Relaxed structures from a DFT study of atomic Cl adsorbed on Si-terminated PtSi(011) (axes b < a < c) precovered with 5.1 F per nm²

They can include metastable forms and reference structures, such as a clean host or a free molecule. Learned potentials proposed many of the starting structures, and made any amorphous part.

A slab (ClF8Pt48Si48), relaxed in rev-vdW-DF2 with the first 48 atoms held:
105
Lattice="13.2958 0 0 -5.9615 11.8844 0 0 0 22.5" pbc="T T F"
Si 6.135 1.099 6
Si 12.101 1.52 6
Si 1.321 4.07 6
Si 7.286 4.491 6
Si -3.494 7.041 6
Si 2.472 7.462 6
Si 4.988 10.012 6
Si -2.342 10.433 6
Pt 3.877 0.831 6.859
Pt 8.06 2.352 6.859
Pt -0.938 3.802 6.859
Pt 3.245 5.323 6.859
Pt 7.544 6.773 6.859
Pt -1.569 8.294 6.859
Pt 2.729 9.744 6.859
Pt 6.912 11.265 6.859
Pt 10.164 0.376 7.21
Pt 1.167 1.826 7.21
Pt 5.35 3.347 7.21
Pt 9.648 4.797 7.21
Pt 0.535 6.318 7.21
Pt 4.834 7.768 7.21
Pt -4.279 9.289 7.21
Pt 0.019 10.739 7.21
Si 7.906 0.108 8.069
Si 10.422 2.658 8.069
Si 3.091 3.079 8.069
Si 5.607 5.629 8.069
Si -1.723 6.051 8.069
Si 0.793 8.601 8.069
Si 6.758 9.022 8.069
Si -4.021 11.572 8.069
Si 4.608 0.151 9.099
Si 7.124 2.701 9.099
Si -0.206 3.122 9.099
Si 2.31 5.672 9.099
Si 8.275 6.093 9.099
Si -2.505 8.643 9.099
Si 3.461 9.065 9.099
Si 5.977 11.615 9.099
Pt 0.567 0.984 9.958
Pt 4.866 2.433 9.958
Pt 9.049 3.955 9.958
Pt 0.051 5.405 9.958
Pt 4.234 6.926 9.958
Pt 8.533 8.376 9.958
Pt -0.58 9.897 9.958
Pt 3.719 11.347 9.958
Pt 2.134 3.436 10.221
Pt 5.786 9.37 10.241
Pt 6.936 0.468 10.268
Pt 11.189 1.948 10.254
Pt 6.362 4.927 10.268
Pt -2.694 6.397 10.261
Pt 1.55 7.894 10.265
Pt -3.272 10.887 10.319
Si 8.945 1.643 11.067
Si -1.956 4.249 11.065
Si 4.118 4.604 11.077
Si 6.516 7.235 11.08
Si -0.699 7.587 11.07
Si 1.699 10.207 11.077
Si 7.754 10.615 11.091
Si 2.803 1.304 11.152
Si 5.487 1.591 12.295
Si 8.001 4.158 12.289
Si 0.695 4.599 12.288
Si 3.201 7.137 12.277
Si 9.187 7.515 12.28
Si -1.604 10.107 12.255
Si 4.358 10.513 12.279
Si -0.358 1.152 12.469
Pt 10.489 0.954 13.037
Pt 1.56 2.475 12.966
Pt 5.185 8.288 13.045
Pt -3.98 9.826 13.018
Pt 7.808 1.872 13.143
Pt -1.262 3.361 13.149
Pt 5.657 3.892 13.073
Pt 10.007 5.327 13.051
Pt 0.858 6.893 13.056
Pt 6.589 10.771 13.106
Pt 0.382 11.272 13.061
Pt 3.567 0.406 13.24
Pt 3.023 4.884 13.162
Pt 7.229 6.341 13.166
Pt -1.807 7.817 13.153
Pt 2.414 9.315 13.157
Si 3.708 2.682 14.123
Si 9.77 3.091 14.077
Si -1.037 5.653 14.086
Si 4.966 6.067 14.1
Si 7.418 8.682 14.06
Si 0.154 9.041 14.112
Si 2.644 11.618 14.083
Si -3.663 11.231 14.948
F 1.036 0.057 15.627
F 7.618 8.535 15.647
F 3.896 2.659 15.718
F 9.528 3.203 15.657
F -0.816 5.506 15.667
F 4.715 6.213 15.677
F 2.868 11.458 15.663
Cl -0.1 9.15 16.142
F -2.962 10.494 16.175

A slab (ClF8Pt48Si48), relaxed in rev-vdW-DF2 with the first 48 atoms held:
105
Lattice="13.2958 0 0 -5.9615 11.8844 0 0 0 22.5" pbc="T T F"
Si 6.135 1.099 6
Si 12.101 1.52 6
Si 1.321 4.07 6
Si 7.286 4.491 6
Si -3.494 7.041 6
Si 2.472 7.462 6
Si 4.988 10.012 6
Si -2.342 10.433 6
Pt 3.877 0.831 6.859
Pt 8.06 2.352 6.859
Pt -0.938 3.802 6.859
Pt 3.245 5.323 6.859
Pt 7.544 6.773 6.859
Pt -1.569 8.294 6.859
Pt 2.729 9.744 6.859
Pt 6.912 11.265 6.859
Pt 10.164 0.376 7.21
Pt 1.167 1.826 7.21
Pt 5.35 3.347 7.21
Pt 9.648 4.797 7.21
Pt 0.535 6.318 7.21
Pt 4.834 7.768 7.21
Pt -4.279 9.289 7.21
Pt 0.019 10.739 7.21
Si 7.906 0.108 8.069
Si 10.422 2.658 8.069
Si 3.091 3.079 8.069
Si 5.607 5.629 8.069
Si -1.723 6.051 8.069
Si 0.793 8.601 8.069
Si 6.758 9.022 8.069
Si -4.021 11.572 8.069
Si 4.608 0.151 9.099
Si 7.124 2.701 9.099
Si -0.206 3.122 9.099
Si 2.31 5.672 9.099
Si 8.275 6.093 9.099
Si -2.505 8.643 9.099
Si 3.461 9.065 9.099
Si 5.977 11.615 9.099
Pt 0.567 0.984 9.958
Pt 4.866 2.433 9.958
Pt 9.049 3.955 9.958
Pt 0.051 5.405 9.958
Pt 4.234 6.926 9.958
Pt 8.533 8.376 9.958
Pt -0.58 9.897 9.958
Pt 3.719 11.347 9.958
Pt 6.943 0.467 10.301
Pt 11.176 1.954 10.265
Pt 2.126 3.44 10.278
Pt 6.367 4.925 10.265
Pt -2.676 6.423 10.293
Pt 1.543 7.909 10.253
Pt 5.788 9.382 10.271
Pt -3.276 10.865 10.262
Si 2.854 1.294 11.068
Si 8.94 1.644 11.088
Si -1.958 4.266 11.08
Si 4.126 4.618 11.075
Si 6.528 7.236 11.077
Si -0.697 7.611 11.126
Si 1.699 10.199 11.098
Si 7.782 10.557 11.078
Si -1.61 10.119 12.224
Si -0.455 1.199 12.296
Si 5.528 1.621 12.285
Si 8.044 4.185 12.292
Si 0.716 4.536 12.276
Si 3.22 7.139 12.264
Si 9.212 7.558 12.301
Si 4.388 10.53 12.299
Pt 0.856 6.816 12.897
Pt 10.495 0.96 13.057
Pt 1.546 2.364 13.074
Pt 5.696 3.928 13.066
Pt 10.038 5.369 13.089
Pt 5.214 8.312 13.06
Pt -3.943 9.864 13.054
Pt 0.355 11.282 13.111
Pt 3.574 0.417 13.152
Pt 7.827 1.901 13.173
Pt -1.245 3.38 13.164
Pt 3.027 4.844 13.166
Pt 7.247 6.356 13.167
Pt 2.449 9.359 13.151
Pt 6.684 10.793 13.171
Pt -1.768 7.893 13.266
Si 1.308 0.131 14.105
Si 3.799 2.707 14.102
Si 9.791 3.118 14.104
Si -0.999 5.722 14.09
Si 4.972 6.08 14.096
Si 7.465 8.651 14.103
Si 2.615 11.633 14.093
Si -0.307 9.416 14.496
F -0.674 5.504 15.647
Cl 1.322 8.563 15.604
F 1.072 0.253 15.686
F 4.046 2.524 15.675
F 9.532 3.247 15.681
F 4.706 6.224 15.672
F 7.702 8.482 15.679
F -1.193 9.966 15.723
F 2.881 11.481 15.668

A slab (ClF8Pt48Si48), relaxed in rev-vdW-DF2 with the first 48 atoms held:
105
Lattice="13.2958 0 0 -5.9615 11.8844 0 0 0 22.5" pbc="T T F"
Si 6.135 1.099 6
Si 12.101 1.52 6
Si 1.321 4.07 6
Si 7.286 4.491 6
Si -3.494 7.041 6
Si 2.472 7.462 6
Si 4.988 10.012 6
Si -2.342 10.433 6
Pt 3.877 0.831 6.859
Pt 8.06 2.352 6.859
Pt -0.938 3.802 6.859
Pt 3.245 5.323 6.859
Pt 7.544 6.773 6.859
Pt -1.569 8.294 6.859
Pt 2.729 9.744 6.859
Pt 6.912 11.265 6.859
Pt 10.164 0.376 7.21
Pt 1.167 1.826 7.21
Pt 5.35 3.347 7.21
Pt 9.648 4.797 7.21
Pt 0.535 6.318 7.21
Pt 4.834 7.768 7.21
Pt -4.279 9.289 7.21
Pt 0.019 10.739 7.21
Si 7.906 0.108 8.069
Si 10.422 2.658 8.069
Si 3.091 3.079 8.069
Si 5.607 5.629 8.069
Si -1.723 6.051 8.069
Si 0.793 8.601 8.069
Si 6.758 9.022 8.069
Si -4.021 11.572 8.069
Si 4.608 0.151 9.099
Si 7.124 2.701 9.099
Si -0.206 3.122 9.099
Si 2.31 5.672 9.099
Si 8.275 6.093 9.099
Si -2.505 8.643 9.099
Si 3.461 9.065 9.099
Si 5.977 11.615 9.099
Pt 0.567 0.984 9.958
Pt 4.866 2.433 9.958
Pt 9.049 3.955 9.958
Pt 0.051 5.405 9.958
Pt 4.234 6.926 9.958
Pt 8.533 8.376 9.958
Pt -0.58 9.897 9.958
Pt 3.719 11.347 9.958
Pt 5.787 9.368 10.235
Pt 6.94 0.469 10.262
Pt 11.186 1.955 10.26
Pt 2.119 3.441 10.286
Pt 6.364 4.929 10.259
Pt -2.691 6.407 10.259
Pt 1.547 7.892 10.267
Pt -3.267 10.87 10.275
Si 2.817 1.301 11.087
Si 8.941 1.647 11.07
Si -1.954 4.262 11.073
Si 4.122 4.615 11.076
Si 6.522 7.235 11.079
Si -0.696 7.581 11.077
Si 1.694 10.204 11.075
Si 7.792 10.565 11.1
Si -0.406 1.154 12.347
Si 5.554 1.636 12.268
Si 8.044 4.191 12.289
Si 0.732 4.539 12.308
Si 3.191 7.113 12.279
Si 9.201 7.613 12.316
Si -1.614 10.107 12.284
Si 4.328 10.515 12.275
Pt 10.478 0.965 13.035
Pt 5.709 3.949 13.049
Pt 5.17 8.273 13.044
Pt 3.643 0.428 13.104
Pt -1.229 3.358 13.146
Pt 10.035 5.36 13.059
Pt 0.86 6.87 13.058
Pt -3.995 9.967 13.11
Pt 6.553 10.76 13.068
Pt 0.404 11.287 13.052
Pt 7.829 1.9 13.158
Pt 1.565 2.309 13.162
Pt 3.019 4.833 13.17
Pt 7.261 6.382 13.172
Pt -1.803 7.832 13.161
Pt 2.408 9.304 13.16
Si 3.831 2.712 14.096
Si 9.8 3.113 14.085
Si -1.02 5.658 14.092
Si 4.977 6.07 14.098
Si 7.424 8.713 14.067
Si 0.149 9.052 14.108
Si 2.639 11.625 14.086
Si 1.595 0.122 14.556
F 0.19 0.216 15.365
F 4.148 2.548 15.656
F 9.55 3.241 15.663
F -0.806 5.5 15.673
F 4.728 6.196 15.676
F 7.585 8.571 15.657
F 2.864 11.455 15.663
F 2.563 0.106 15.852
Cl -0.226 9.236 16.117

A slab (ClF8Pt48Si48), relaxed in rev-vdW-DF2 with the first 48 atoms held:
105
Lattice="13.2958 0 0 -5.9615 11.8844 0 0 0 22.5" pbc="T T F"
Si 6.135 1.099 6
Si 12.101 1.52 6
Si 1.321 4.07 6
Si 7.286 4.491 6
Si -3.494 7.041 6
Si 2.472 7.462 6
Si 4.988 10.012 6
Si -2.342 10.433 6
Pt 3.877 0.831 6.859
Pt 8.06 2.352 6.859
Pt -0.938 3.802 6.859
Pt 3.245 5.323 6.859
Pt 7.544 6.773 6.859
Pt -1.569 8.294 6.859
Pt 2.729 9.744 6.859
Pt 6.912 11.265 6.859
Pt 10.164 0.376 7.21
Pt 1.167 1.826 7.21
Pt 5.35 3.347 7.21
Pt 9.648 4.797 7.21
Pt 0.535 6.318 7.21
Pt 4.834 7.768 7.21
Pt -4.279 9.289 7.21
Pt 0.019 10.739 7.21
Si 7.906 0.108 8.069
Si 10.422 2.658 8.069
Si 3.091 3.079 8.069
Si 5.607 5.629 8.069
Si -1.723 6.051 8.069
Si 0.793 8.601 8.069
Si 6.758 9.022 8.069
Si -4.021 11.572 8.069
Si 4.608 0.151 9.099
Si 7.124 2.701 9.099
Si -0.206 3.122 9.099
Si 2.31 5.672 9.099
Si 8.275 6.093 9.099
Si -2.505 8.643 9.099
Si 3.461 9.065 9.099
Si 5.977 11.615 9.099
Pt 0.567 0.984 9.958
Pt 4.866 2.433 9.958
Pt 9.049 3.955 9.958
Pt 0.051 5.405 9.958
Pt 4.234 6.926 9.958
Pt 8.533 8.376 9.958
Pt -0.58 9.897 9.958
Pt 3.719 11.347 9.958
Pt 5.801 9.384 10.243
Pt 6.932 0.47 10.262
Pt 11.176 1.952 10.269
Pt 2.124 3.438 10.263
Pt 6.368 4.95 10.297
Pt -2.691 6.4 10.259
Pt 1.547 7.899 10.275
Pt -3.26 10.867 10.302
Si 2.844 1.301 11.092
Si 8.926 1.65 11.076
Si -1.961 4.261 11.078
Si 4.116 4.621 11.084
Si 6.537 7.252 11.135
Si -0.697 7.587 11.068
Si 1.705 10.215 11.076
Si 7.798 10.534 11.076
Si 9.183 7.552 12.222
Si -0.47 1.23 12.295
Si 5.504 1.637 12.295
Si 8.002 4.193 12.296
Si 0.697 4.593 12.298
Si 3.162 7.139 12.284
Si -1.62 10.128 12.29
Si 4.347 10.537 12.279
Pt 5.142 8.289 12.899
Pt 10.004 5.349 13.042
Pt 10.465 0.966 13.065
Pt 1.531 2.393 13.062
Pt 5.672 3.951 13.088
Pt 0.842 6.905 13.071
Pt -1.811 7.84 13.146
Pt -3.965 9.819 13.126
Pt 6.668 10.849 13.079
Pt 0.368 11.312 13.062
Pt 3.554 0.418 13.18
Pt 7.804 1.903 13.16
Pt -1.263 3.391 13.175
Pt 2.999 4.866 13.164
Pt 2.388 9.34 13.173
Pt 7.275 6.408 13.267
Si 1.274 0.109 14.071
Si 3.77 2.726 14.107
Si 9.762 3.125 14.099
Si -1.05 5.689 14.115
Si 4.989 6.143 14.088
Si 0.131 9.07 14.101
Si 2.616 11.635 14.1
Si 8.031 8.354 14.546
F 6.92 9.058 15.483
F 0.966 0.268 15.637
F 4.639 6.323 15.643
F 9.038 7.746 15.645
F 4.005 2.55 15.684
F 9.502 3.265 15.674
F -0.149 9.202 15.674
F 2.84 11.476 15.679
Cl -0.76 5.47 16.135

A slab (ClF8Pt48Si48), relaxed in rev-vdW-DF2 with the first 48 atoms held:
105
Lattice="13.2958 0 0 -5.9615 11.8844 0 0 0 22.5" pbc="T T F"
Si 6.135 1.099 6
Si 12.101 1.52 6
Si 1.321 4.07 6
Si 7.286 4.491 6
Si -3.494 7.041 6
Si 2.472 7.462 6
Si 4.988 10.012 6
Si -2.342 10.433 6
Pt 3.877 0.831 6.859
Pt 8.06 2.352 6.859
Pt -0.938 3.802 6.859
Pt 3.245 5.323 6.859
Pt 7.544 6.773 6.859
Pt -1.569 8.294 6.859
Pt 2.729 9.744 6.859
Pt 6.912 11.265 6.859
Pt 10.164 0.376 7.21
Pt 1.167 1.826 7.21
Pt 5.35 3.347 7.21
Pt 9.648 4.797 7.21
Pt 0.535 6.318 7.21
Pt 4.834 7.768 7.21
Pt -4.279 9.289 7.21
Pt 0.019 10.739 7.21
Si 7.906 0.108 8.069
Si 10.422 2.658 8.069
Si 3.091 3.079 8.069
Si 5.607 5.629 8.069
Si -1.723 6.051 8.069
Si 0.793 8.601 8.069
Si 6.758 9.022 8.069
Si -4.021 11.572 8.069
Si 4.608 0.151 9.099
Si 7.124 2.701 9.099
Si -0.206 3.122 9.099
Si 2.31 5.672 9.099
Si 8.275 6.093 9.099
Si -2.505 8.643 9.099
Si 3.461 9.065 9.099
Si 5.977 11.615 9.099
Pt 0.567 0.984 9.958
Pt 4.866 2.433 9.958
Pt 9.049 3.955 9.958
Pt 0.051 5.405 9.958
Pt 4.234 6.926 9.958
Pt 8.533 8.376 9.958
Pt -0.58 9.897 9.958
Pt 3.719 11.347 9.958
Pt 1.542 7.89 10.241
Pt 6.952 0.451 10.273
Pt 11.177 1.956 10.267
Pt 2.123 3.441 10.271
Pt 6.358 4.931 10.262
Pt -2.696 6.407 10.258
Pt 5.787 9.384 10.257
Pt -3.269 10.872 10.271
Si 2.848 1.3 11.079
Si 8.934 1.642 11.073
Si -1.962 4.266 11.074
Si 4.112 4.621 11.088
Si 6.506 7.246 11.085
Si -0.708 7.598 11.058
Si 1.727 10.183 11.144
Si 7.783 10.561 11.073
Si -0.457 1.213 12.294
Si 5.503 1.629 12.281
Si 8.026 4.185 12.282
Si 0.707 4.588 12.291
Si 3.204 7.166 12.282
Si 9.175 7.573 12.288
Si -1.616 10.144 12.274
Si 4.376 10.556 12.302
Pt 5.676 3.94 13.04
Pt 0.839 6.925 12.994
Pt 5.222 8.326 13.041
Pt 10.49 0.98 13.06
Pt 7.806 1.91 13.145
Pt 1.532 2.396 13.075
Pt 10.016 5.364 13.055
Pt -1.823 7.85 13.149
Pt -3.951 9.881 13.069
Pt 0.367 11.325 13.07
Pt 3.553 0.431 13.174
Pt -1.249 3.397 13.17
Pt 3.002 4.883 13.183
Pt 7.237 6.354 13.162
Pt 6.679 10.812 13.163
Pt 2.433 9.38 13.302
Si 1.294 0.153 14.111
Si 3.781 2.732 14.106
Si 9.771 3.128 14.092
Si -1.037 5.704 14.079
Si 4.97 6.076 14.116
Si 7.456 8.664 14.099
Si 0.098 9.097 14.08
Si 2.617 11.696 14.144
Cl 3.042 8.545 15.533
F -0.183 9.182 15.65
F 1.034 0.283 15.686
F 4.039 2.561 15.677
F 9.504 3.265 15.665
F -0.775 5.556 15.651
F 4.91 6.063 15.712
F 7.683 8.482 15.674
F 2.821 11.712 15.727

A slab (F8Pt48Si48), relaxed in rev-vdW-DF2 with the first 48 atoms held:
104
Lattice="13.2958 0 0 -5.9615 11.8844 0 0 0 22.5" pbc="T T F"
Si 6.135 1.099 6
Si 12.101 1.52 6
Si 1.321 4.07 6
Si 7.286 4.491 6
Si -3.494 7.041 6
Si 2.472 7.462 6
Si 4.988 10.012 6
Si -2.342 10.433 6
Pt 3.877 0.831 6.859
Pt 8.06 2.352 6.859
Pt -0.938 3.802 6.859
Pt 3.245 5.323 6.859
Pt 7.544 6.773 6.859
Pt -1.569 8.294 6.859
Pt 2.729 9.744 6.859
Pt 6.912 11.265 6.859
Pt 10.164 0.376 7.21
Pt 1.167 1.826 7.21
Pt 5.35 3.347 7.21
Pt 9.648 4.797 7.21
Pt 0.535 6.318 7.21
Pt 4.834 7.768 7.21
Pt -4.279 9.289 7.21
Pt 0.019 10.739 7.21
Si 7.906 0.108 8.069
Si 10.422 2.658 8.069
Si 3.091 3.079 8.069
Si 5.607 5.629 8.069
Si -1.723 6.051 8.069
Si 0.793 8.601 8.069
Si 6.758 9.022 8.069
Si -4.021 11.572 8.069
Si 4.608 0.151 9.099
Si 7.124 2.701 9.099
Si -0.206 3.122 9.099
Si 2.31 5.672 9.099
Si 8.275 6.093 9.099
Si -2.505 8.643 9.099
Si 3.461 9.065 9.099
Si 5.977 11.615 9.099
Pt 0.567 0.984 9.958
Pt 4.866 2.433 9.958
Pt 9.049 3.955 9.958
Pt 0.051 5.405 9.958
Pt 4.234 6.926 9.958
Pt 8.533 8.376 9.958
Pt -0.58 9.897 9.958
Pt 3.719 11.347 9.958
Pt 2.136 3.436 10.221
Pt 5.788 9.372 10.242
Pt 6.941 0.468 10.272
Pt 11.19 1.948 10.255
Pt 6.363 4.931 10.269
Pt -2.693 6.398 10.265
Pt 1.547 7.896 10.261
Pt -3.269 10.89 10.322
Si 8.947 1.644 11.066
Si -1.953 4.249 11.063
Si 4.12 4.605 11.075
Si 6.516 7.237 11.085
Si -0.694 7.585 11.102
Si 1.682 10.204 11.098
Si 7.754 10.621 11.093
Si 2.798 1.308 11.152
Si -1.577 10.105 12.241
Si 5.497 1.597 12.293
Si 8.007 4.165 12.286
Si 0.708 4.597 12.284
Si 3.215 7.14 12.282
Si 9.201 7.511 12.281
Si 4.366 10.507 12.282
Si -0.348 1.15 12.484
Pt 10.495 0.951 13.038
Pt 1.567 2.47 12.975
Pt 0.88 6.893 13.046
Pt -3.963 9.816 13.001
Pt 7.816 1.881 13.146
Pt -1.253 3.368 13.149
Pt 5.665 3.894 13.074
Pt 10.014 5.329 13.059
Pt 5.193 8.29 13.055
Pt 6.599 10.771 13.115
Pt 0.388 11.293 13.102
Pt 3.587 0.405 13.226
Pt 3.032 4.879 13.161
Pt 7.236 6.346 13.169
Pt -1.804 7.823 13.196
Pt 2.408 9.315 13.176
Si 3.715 2.675 14.124
Si 9.779 3.093 14.076
Si -1.03 5.658 14.087
Si 4.975 6.064 14.103
Si 7.436 8.688 14.062
Si 0.122 9.056 14.122
Si 2.654 11.627 14.086
Si -3.489 11.118 14.968
F 7.651 8.544 15.648
F 3.908 2.652 15.718
F 9.542 3.2 15.657
F -0.793 5.515 15.667
F 4.716 6.213 15.679
F 2.872 11.465 15.668
F -4.717 11.739 15.778
F -2.65 10.335 16.081
